First-principles data

La3Ag2In (space group P-3m1) by r²SCAN → elastic modulus c11 76.3 GPa, elastic modulus c12 43.4 GPa, elastic modulus c13 34.4 GPa, elastic modulus c33 85.3 GPa, elastic modulus c44 13.6 GPa, elastic modulus c14 -7.2 GPa
C2H3F2NO (space group P2_1/c, #14) by r2SCAN+rVV10 → elastic modulus c44 16.7 GPa, elastic modulus c55 8.5 GPa, elastic modulus c66 9.4 GPa, elastic modulus c15 -2.9 GPa, elastic modulus c25 -2.2 GPa, elastic modulus c35 -0.1 GPa
FeNi4Cu2 (space group C2/m, #12) by r²SCAN → elastic modulus c46 -1.1 GPa
IrAsP (space group P2_1, #4) by r²SCAN → elastic modulus c11 352 GPa, elastic modulus c12 84.4 GPa, elastic modulus c13 93.5 GPa, elastic modulus c22 446 GPa, elastic modulus c23 79.9 GPa, elastic modulus c33 378 GPa
hexavanadium tridecaoxide (V6O13) (space group Cm, #8) by r2SCAN+U → elastic modulus c44 62.7 GPa, elastic modulus c55 64.9 GPa, elastic modulus c66 52.0 GPa, elastic modulus c15 0.8 GPa, elastic modulus c25 -1.0 GPa, elastic modulus c35 9.3 GPa
Ti5MnRh4 (space group P4/mmm, #123) by r²SCAN → elastic modulus c11 328 GPa, elastic modulus c12 105 GPa, elastic modulus c13 143 GPa, elastic modulus c33 317 GPa, elastic modulus c44 60.2 GPa, elastic modulus c66 61.1 GPa
La3Rh2Si4 (space group C2/m, #12) by r²SCAN → elastic modulus c44 40.5 GPa, elastic modulus c55 60.4 GPa, elastic modulus c66 42.6 GPa, elastic modulus c15 -13.9 GPa, elastic modulus c25 -10.4 GPa, elastic modulus c35 -20.8 GPa
GdSb2 (space group Cmce, #64) by r2SCAN+rVV10 → elastic modulus c44 34.9 GPa, elastic modulus c55 24.1 GPa, elastic modulus c66 25.8 GPa
Ti5ZnSb2 (space group I4/mcm, #140) by r²SCAN → elastic modulus c11 248 GPa, elastic modulus c12 92.9 GPa, elastic modulus c13 62.6 GPa, elastic modulus c33 212 GPa, elastic modulus c44 57.4 GPa, elastic modulus c66 85.9 GPa
parkerite-type Pd3Bi2Se2 by r²SCAN → elastic modulus c46 4.4 GPa
Sc3GeSe2 (space group Immm, #71) by r²SCAN → elastic modulus c11 153 GPa, elastic modulus c12 29.9 GPa, elastic modulus c13 63.4 GPa, elastic modulus c22 206 GPa, elastic modulus c23 30.6 GPa, elastic modulus c33 148 GPa
Zr2Ta3Ga4 (space group P21/c) by r²SCAN → elastic modulus c11 285 GPa, elastic modulus c12 110 GPa, elastic modulus c13 83.6 GPa, elastic modulus c22 291 GPa, elastic modulus c23 92.8 GPa, elastic modulus c33 303 GPa